DFT results

Ba₂Sr₃O₉ (C2/m, no. 12) | r2SCAN | bulk modulus B0 74 GPa
W8Fe2Al (P4/nmm) | r2SCAN | ΔHf 0.0 eV per atom
GaHf₃Ge₄Te (I4̄m2, no. 119) | r2SCAN+rVV10 | D_calc 9.95 g/cm3 | formation energy with respect to competing phases 21 meV per atom | atomisation energy per atom 5.25 eV per atom | Fermi-level density of states 0.27 per eV per atom
ordered Hg₀.₅Cd₀.₅P₂ (P2₁/c, no. 14) | r2SCAN+rVV10 | net magnetization 0.0 μB per atom
CdP₂H (P2/c, no. 13) | r2SCAN | D_calc 3.53 g/cm3 | atomisation energy per atom 2.66 eV per atom
MgLiOF (P4/nmm, no. 129) | r2SCAN | net magnetization 0.0 μB per atom
Zr₅Ge₃O (101̄1) surface (P6₃/mcm, no. 193) | PBEsol | workfunction 3.5 eV
BaSe₃S₄ (P3, no. 143) | PBEsol | mean atomic volume 27 A^3/atom
Mg₃K₂Cs₂F₁₀ (I4/mmm, no. 139) | r2SCAN | surface area fraction of the dominant form on the equilibrium crystal shape 74 % | particle flatness (Wulff model) 5.34 | elongation of the Wulff shape 1 | energy of formation of a 5 nm nanocrystal -3.437 eV per atom
LiGdHg7Cd7Te8Se8 (P1) | HSEsol | net magnetization 0.2 μB per atom
In₃Pt₂RuLa₃ (P6̄2m, no. 189) | r2SCAN | ΔHf -0.9 eV per atom
Al₇Th₆CsGe₂Si₉ (P6̄m2, no. 187) | r2SCAN | mean atomic volume 22 A^3/atom